DFT (PBEsol) run on a 4-atom Fe cluster on monolayer WS2, lowest form found, unreacted with the surface (remark: the same calculation in r2SCAN+rVV10 missed its lab check; rests on an intact structure that is metastable against reacting with the surface) finished: energy cost of splitting off one atom as an isolated adatom = 1.72 eV, fragmentation energy into adsorbed clusters of 2 and 2 atoms = 2.14 eV
r2SCAN+rVV10 run on TiO₂ (anatase, 16 f.u.) with Ti partially replaced by 1 Zn and 2 Sb, lowest arrangement found, stress-free, space group C2, the ideal anatase cell's axes a ≤ b (remark: not checked against measurements; includes local shifts around the defects) finished: mean polar off-centring of titanium along the a axis = 0.010 Å, polar displacement parallel to b averaged over titanium sites = 0.010 Å, average polar shift of Ti in the c direction = 0.000 Å, P_ion (formal charges) = 1.7 μC/cm2
ωB97X-D3(BJ) run on the transition state of the gas-phase ligand exchange Ti(CH3)2Cp2 + BH3 → TiH(CH3)Cp2 + BH2CH3, singlet path finished: absolute frequency of the imaginary mode = 96 cm⁻¹, H–B bond length (additional bond between the reactants) = 1.54 Å, Mayer bond index of the additional H–B bond joining the two reactants = 0.18, sum of Hirshfeld atomic charges Σq over the fragment from reactant 1 = 0.20 e
rev-vdW-DF2 run on bare TiN(100), ordered monolayer of the thiol C12H23F3S (R-SH → RS* + ½ H2, R = 12,12,12-trifluorododecyl), 3.74 molecules per nm², 1 per cell (remark: this kind of calculation missed its lab check) finished: z_max(molecules) − z_max(uncoated surface), excluding H atoms = 12.5 Å
ωB97M-V/SMD//B3LYP-D4 run on hydrolytic cleavage of the Si–O bond in aqueous Si(OH)₃-OH, 1 further explicit water, in pure water, associative path (remark: this method missed its lab check; the change with temperature is unreliable) finished: ΔG‡ at 80 °C (maximum rise in G from the reactants or any prior minimum) = 115.6 kJ mol⁻¹, log10 of the Eyring rate constant per bond (s⁻¹) in pure water at 80 °C = -4.2, ΔG‡ at 160 °C (maximum rise in G from the reactants or any prior minimum) = 128.7 kJ mol⁻¹, log10 of the Eyring rate constant per bond (s⁻¹) in pure water at 160 °C = -2.6
r2SCAN+rVV10 run on a free-standing (101) film of 6 cation layers cut from tetragonal (P42/nmc) Hf0.5Zr0.5O2, indexed on a 3.6 × 3.6 × 5.2 Å cell, Hf and Zr in alternate planes, with 2 H2O taken up on each face, doped with 1 Sr for Hf and 1 O vacancy per 45 Å² cell, dopants in the middle layers (remark: not checked against measurements; sensitive to the arrangement of H; the k-mesh can miss a band edge) finished: ionisation energy at the face with the higher vacuum level before doping = 6.96 eV, E_vac − E_VBM at the face with the lower vacuum level before doping = 6.73 eV, χ, face with the higher vacuum level pre-doping = 2.43 eV, χ, face with the lower vacuum level pre-doping = 2.20 eV, computed bandgap (counting any surface states) = 4.5 eV
ωB97X-D3(BJ) run on product complex of the gas-phase ligand exchange Ta(N(CH3)2)5 + Si2H6 → TaH(N(CH3)2)4 + CH3N(CH3)SiH2SiH3, singlet finished: relative entropy at 298 K and 1 bar (vs. separated reactants) = -205.4 J/(mol K), sum of Hirshfeld atomic charges Σq over the fragment from reactant 1 = 0.09 e
r2SCAN+rVV10 run on single Na atom adsorbed on monolayer 1T-PtS₂ (remark: may depend on the cell and k-mesh) finished: shortest distance to an S atom at the transition state of the lowest-barrier hop = 2.71 Å, hTS of the easiest hop (zero at the clean surface's outermost atom) = 2.05 Å, QTAIM (Bader) charge at the saddle point of the lowest-barrier hop = 0.90 e, abs(μ_spin) on the adatom (Hirshfeld, easiest-hop saddle) = 0.01 Bohr magnetons
RPBE run on Pd at the Σ7 (321)[-111] symmetric tilt grain boundary in fcc Cu, one solute atom per 0.96 nm² (remark: the same calculation in r2SCAN missed its lab check) finished: segregation energy at the most stable site, relative to a substitutional site in bulk Cu (negative = favorable segregation) = -0.23 eV
harmonic transition-state theory on rev-vdW-DF2 run on the reaction BH2OC(CH3)(CHC(CH3)(O))* → acac* + BH2* on Ir(100), acac: acetylacetonate (remark: this method missed its lab check on barriers; a bond is so stretched that an adsorbate may be little more than its pieces; a lower, chelated state may have been missed; the barrier may be far too high, as the path may not begin at the reactant's lowest pose; a reactant or product has no intact minimum; further bonds break past the saddle) finished: base-10 logarithm of the forward reaction rate constant in s⁻¹ at 200 °C = -0.2, base-10 logarithm of the forward reaction rate constant in s⁻¹ at 300 °C = 2.2, base-10 logarithm of the forward reaction rate constant in s⁻¹ at 400 °C = 3.9
PBEsol on r2SCAN geometries run on zirconium boride [No. 191], Re diffusing by the vacancy mechanism, on Zr's site, paired with a vacancy of Zr (remark: the same calculation in r2SCAN missed its lab check; may not be converged with the cell's size) finished: activation energy for diffusion with a frozen-in vacancy concentration = 5.39 eV
DFT (LDA) run on zinc blende AlN with Sr on 16.7% of the cation sites and Ge on 16.7% of the cation sites, stress-free, one quasi-random Al32Sr8Ge8N48 cell (remark: the same calculation in HSE06 missed its lab check) finished: computed bandgap (counting any defect levels) = 1.4 eV
PBEsol on HSE06 geometries run on cubic Y2O3 [Ia-3], Sb on Y's site, charge -3, spin 1/2, on the Y site with 6 O at a mean 2.28 Å, about C2 symmetry, nucleus: O with 3 Y at 2.12 to 2.19 Å, 3.32 Å from the atom with the most spin, mean of 2 alike (remark: this charge is never the stable one) finished: isotropic ¹⁷O hyperfine constant A_iso = -3.79 MHz, axial component of the ¹⁷O hyperfine tensor, (A∥ − A_iso)/2 = -0.85 MHz, integrated spin magnetization in the atom's Voronoi volume = 0.010 electrons
RPBE on r2SCAN geometries run on WC [P-6m2], Cr migration by the vacancy mechanism, on W's site, paired with a vacancy of W finished: local magnetic moment on Cr in the transition state = 0.69 Bohr magnetons
DFT (r2SCAN) run on zirconium(IV) silicate [No. 141], vacancy-F pair (VZr–FO), charge -1 (remark: such values missed their lab check) finished: initial-state O 1s core-level binding-energy shift relative to the perfect crystal, averaged over 2 atoms 2.4 Å from the defect center = -0.95 eV, O 1s BE shift vs. the defect-free crystal in the initial-state approximation (single atom 2.5 Å from the defect centre, 3rd highest in value of 3 environments at this distance) = -1.62 eV, O 1s BE shift vs. defect-free bulk in the initial-state approximation (single atom 2.5 Å from the defect centre, 2nd highest in value of 3 environments at this distance) = -1.41 eV, oxygen 1s initial-state core-level shift (CLS) in binding energy with respect to the pristine crystal, for the one atom with the highest value among 3 inequivalent types 2.5 Å from the center of the defect = 1.83 eV, O 1s XPS binding energy shift from the pristine host (initial-state approximation, one atom 3.1 Å away from the defect center) = 2.26 eV, O 1s binding energy shift from the defect-free crystal in the initial-state approximation, for one atom 3.3 Å from the defect centre (lower value of 2 site types at this distance) = -1.38 eV
DFT (r2SCAN) run on TaAs [I41md], free-standing 1.17 nm thick (001) film, 8 atomic layers, unlike faces with the top one Ta-terminated, with 8.4 N atoms/nm² adsorbed in an ordered layer on the top face finished: geometry-optimised interlayer separation (layers 1 and 2 from the top) = 1.237 Å, geometry-optimised interlayer separation (layers 2 and 3 from the top) = 1.902 Å, geometry-optimised interlayer separation (layers 3 and 4 from the top) = 0.987 Å